{"compound": "InGaZnO4 glass", "system": "reaction Ga-O + H2O → Ga-OH + H-O of one molecule with one Ga-O bond, single typical site, bond length 1.84 Å, target Ga coordination: 4 O, leaving O coordination: 2 Ga and 1 Zn, angles to the bond at O: 115°, 122°", "method": "transition-state theory on r2SCAN+rVV10", "remark": "not checked against measurements; a learned potential made the glass; other bonds change too; the search is unsure in glasses with a metal; includes the molecule's move from another atom, where it may react more easily; the attacked bond doesn't fully break; a higher saddle may lie on the way; no tunnelling or back reaction", "log10 of the rate constant in s⁻¹ (once the molecule is beside the bond, 400 °C)": 5.1, "log10 of the rate constant in s⁻¹ (once the molecule is beside the bond, 900 °C)": 8.7}
{"compound": "amorphous GeS2", "system": "reaction S-S + CH3OH → S-OCH3 + H-S of one molecule with one S-S bond, at one 2.06 Å bond picked for a low product, with the attacked S bonded to 1 S and 1 Ge, and the leaving S to 1 S and 1 Ge at an angle of 95° to the bond", "method": "transition-state theory on r2SCAN+rVV10", "remark": "not checked against measurements; a learned potential made the glass; may be several orders of magnitude too high; the highest of 2 saddles; no tunnelling or back reaction", "log10 of the rate constant in s⁻¹ (once the molecule is beside the bond, 25 °C)": -39.8, "log10 of the rate per bond in s⁻¹ (in equilibrium with the gas at 1 bar, 25 °C)": -41.6}
{"compound": "inward diffusion of O at the Ni/Si-terminated NiSi(010) surface", "system": "axes b < a < c, the most weakly bound atom of an adsorbed layer of 5.2 O atoms/nm² (3 per cell), with the others left on the surface, from its most stable site on the surface to that up to 2.15 Å deep", "method": "r2SCAN+rVV10 + harmonic transition-state theory on rescaled rev-vdW-DF2 geometries and vibrations", "remark": "not checked against measurements; a lower route may have been missed", "log10 of the rate constant in s⁻¹ (200 °C)": -12.5, "log10 of the rate constant in s⁻¹ (300 °C)": -8.0, "log10 of the rate constant in s⁻¹ (400 °C)": -4.9}
{"compound": "CaMgSi2O6 glass", "system": "reaction Ca-O + H2 → Ca-H + H-O of one molecule with one Ca-O bond, typical Ca–O bond of 2.47 Å, with 5 O around the attacked Ca and 1 Si, 2 Mg and 1 Ca on the leaving O, at angles of 92°, 97° and 117° to the bond", "method": "transition-state theory on r2SCAN+rVV10", "remark": "not checked against measurements; a learned potential made the glass; other bonds change too; may be several orders of magnitude too high; the search is unsure in glasses with a metal; rough, as the saddle's unstable mode wasn't resolved; no tunnelling or back reaction", "log10 of the rate constant in s⁻¹ (once the molecule is beside the bond, 25 °C)": -34.4}
{"compound": "migration of the N atom deeper into Nb at its (110) surface", "system": "1.6 N/nm², most stable site at depth ≤ 2.15 Å → most stable site at 2.15–4.3 Å depth", "method": "BEEF-vdW + harmonic transition-state theory on rescaled rev-vdW-DF2 geometries and vibrations", "remark": "the same calculation in rev-vdW-DF2 missed its lab check", "log10 of the rate constant in s⁻¹ (200 °C)": -2.2, "log10 of the rate constant in s⁻¹ (300 °C)": 0.4, "log10 of the rate constant in s⁻¹ (400 °C)": 2.3}
{"compound": "migration of the O atom deeper into Pt at its (111) surface", "system": "weakest-bound atom of a 4.2 atoms/nm² O adlayer (2 per supercell), from its preferred adsorption site to its preferred subsurface site in the top 2.15 Å, others still adsorbed", "method": "RPBE + harmonic transition-state theory on rescaled rev-vdW-DF2 geometries and vibrations", "remark": "not checked against measurements", "log10 of the rate constant in s⁻¹ (200 °C)": -2.6, "log10 of the rate constant in s⁻¹ (300 °C)": 0.0, "log10 of the rate constant in s⁻¹ (400 °C)": 1.9}
{"compound": "inward hopping of H atoms at the stepped (211) facet of Rh", "system": "H adlayer of 9.9 atoms nm⁻² (7 per cell), least tightly bound atom moving from its most stable site on the surface into the most stable site in the top 2.15 Å, others staying on the surface, no tunneling", "method": "BEEF-vdW + harmonic transition-state theory on rescaled rev-vdW-DF2 geometries and vibrations", "remark": "not checked against measurements; the saddle leads to a state with another adatom moved", "log10 of the rate constant in s⁻¹ (200 °C)": 5.1, "log10 of the rate constant in s⁻¹ (300 °C)": 6.5, "log10 of the rate constant in s⁻¹ (400 °C)": 7.4}
{"compound": "O out-diffusion at the Ti(0001) surface", "system": "1.9 O/nm², most stable site at 2.15–4.3 Å depth → most stable site at depth ≤ 2.15 Å", "method": "r2SCAN+rVV10 + harmonic transition-state theory on rescaled rev-vdW-DF2 geometries and vibrations", "remark": "the same calculation in rev-vdW-DF2 missed its lab check; magnetic, but relaxed without spin; a lower route may have been missed", "log10 of the rate constant in s⁻¹ (200 °C)": -11.5, "log10 of the rate constant in s⁻¹ (300 °C)": -7.2, "log10 of the rate constant in s⁻¹ (400 °C)": -4.2}
{"compound": "Si4O5N2 glass", "system": "reaction Si-O + H2 → Si-H + H-O of one molecule with one Si-O bond, scission of a representative 1.63 Å bond, with 2 O and 2 N around the attacked silicon and 2 Si subtending 152° at the leaving oxygen", "method": "transition-state theory on r2SCAN+rVV10", "remark": "not checked against measurements; a learned potential made the glass; may be several orders of magnitude too high; the highest of 2 saddles; no tunnelling or back reaction", "log10 of the rate constant in s⁻¹ (once the molecule is beside the bond, 25 °C)": -40.4, "log10 of the rate per bond in s⁻¹ (in equilibrium with the gas at 1 bar, 25 °C)": -41.4}
{"compound": "H diffusion into the Co/Si-terminated CoSi2(110) surface", "system": "9.9 H atoms per nm² adsorbed (8 per cell), weakest-bound atom only, from its best site no deeper than 2.15 Å to the best site in the 2.15–4.3 Å depth range, remaining H left on the surface, over-the-barrier only", "method": "RPBE + harmonic transition-state theory on rescaled rev-vdW-DF2 geometries and vibrations", "remark": "not checked against measurements", "log10 of the rate constant in s⁻¹ (200 °C)": 10.6, "log10 of the rate constant in s⁻¹ (300 °C)": 11.0, "log10 of the rate constant in s⁻¹ (400 °C)": 11.3}
{"compound": "a-SiC:H with 42 at.% H (modeled as Si40C44H60)", "system": "reaction Si-CH3 + CH3OH → Si-OCH3 + CH4 of one molecule with one Si-CH3 bond, one 1.89 Å Si–C bond selected for low product energy, attacked Si with 4 C neighbours, leaving C with 3 H and 1 Si neighbours at 104°, 109° and 122° to the bond", "method": "transition-state theory on r2SCAN+rVV10", "remark": "not checked against measurements; the glass is a bond-switching model; may be several orders of magnitude too high; no tunnelling or back reaction", "log10 of the rate constant in s⁻¹ (once the molecule is beside the bond, 25 °C)": -29.5, "log10 of the rate per bond in s⁻¹ (in equilibrium with the gas at 1 bar, 25 °C)": -34.6}
{"compound": "Na2Si2O5 glass", "system": "reaction Si-O + HF → Si-F + H-O of one molecule with one Si-O bond, attack on Si with 4 O ligands, at one bond of length 1.57 Å selected for a low TS, leaving O attached to 1 Si and 3 Na at 94°, 99° and 127° relative to the bond", "method": "transition-state theory on r2SCAN+rVV10", "remark": "not checked against measurements; a learned potential made the glass; other bonds change too; may be several orders of magnitude too high; the search is unsure in glasses with a metal; includes the molecule's move from another atom, where it may react more easily; rough, as the saddle's unstable mode wasn't resolved; the attacked bond doesn't fully break; a higher saddle may lie on the way; no tunnelling or back reaction", "log10 of the rate constant in s⁻¹ (once the molecule is beside the bond, 25 °C)": 11.1}
{"compound": "outward diffusion of H at the Mo(100) surface", "system": "the most weakly bound atom of an adsorbed layer of 10.1 H atoms/nm² (8 per cell), with the others left on the surface, from its most stable site up to 2.15 Å deep to that on the surface, no tunneling", "method": "r2SCAN+rVV10 + harmonic transition-state theory on rescaled rev-vdW-DF2 geometries and vibrations", "remark": "not checked against measurements; the saddle leads to a state with another adatom moved; almost no barrier, so only a formal rate", "log10 of the rate constant in s⁻¹ (200 °C)": 13.0, "log10 of the rate constant in s⁻¹ (300 °C)": 13.1, "log10 of the rate constant in s⁻¹ (400 °C)": 13.1}
{"compound": "GeSe glass", "system": "reaction Ge-Se + H2O → Ge-OH + H-Se of one molecule with one Ge-Se bond, at one 2.47 Å bond picked as typical, with the attacked Ge bonded to 2 Se and 2 Ge, and the leaving Se to 3 Ge at angles of 111° and 116° to the bond", "method": "transition-state theory on r2SCAN+rVV10", "remark": "not checked against measurements; a learned potential made the glass; may be several orders of magnitude too high; no tunnelling or back reaction", "log10 of the rate constant in s⁻¹ (once the molecule is beside the bond, 25 °C)": -13.5, "log10 of the rate per bond in s⁻¹ (in equilibrium with the gas at 1 bar, 25 °C)": -18.7}
{"compound": "N migration (outward) at Al3Ti(110) (Al termination)", "system": "adsorbate density 5.7 N nm⁻² (4/cell), subsurface-to-surface path of the weakest-bound atom between its lowest-energy sites, initial depth up to 2.15 Å, remaining adsorbates on the surface", "method": "r2SCAN+rVV10 + harmonic transition-state theory on rescaled rev-vdW-DF2 geometries and vibrations", "remark": "not checked against measurements", "log10 of the rate constant in s⁻¹ (200 °C)": 9.1, "log10 of the rate constant in s⁻¹ (300 °C)": 9.8, "log10 of the rate constant in s⁻¹ (400 °C)": 10.3}
{"compound": "Si40O40N18C10H14 model of amorphous SiOCN with 11 at.% hydrogen", "system": "reaction Si-O + HCl → Si-Cl + H-O of one molecule with one Si-O bond, local environment of one typical 1.66 Å bond: 2 O, 1 N and 1 C around the attacked Si, 2 Si around the departing O, with a 120° bond angle at the latter", "method": "transition-state theory on r2SCAN+rVV10", "remark": "not checked against measurements; the glass is a bond-switching model; may be several orders of magnitude too high; the highest of 2 saddles; rough, as the saddle's unstable mode wasn't resolved; no tunnelling or back reaction", "log10 of the rate constant in s⁻¹ (once the molecule is beside the bond, 25 °C)": -25.4, "log10 of the rate per bond in s⁻¹ (in equilibrium with the gas at 1 bar, 25 °C)": -31.8}